With r2SCAN+rVV10, we obtain for Er-substituted AlN in the rocksalt structure (Er cation-site fraction 41.7%) (no applied stress, one SQS realization with cell contents Al<sub>28</sub>Er<sub>20</sub>N<sub>48</sub>) (remark: not checked against measurements) a lattice constant a of 4.497 Å.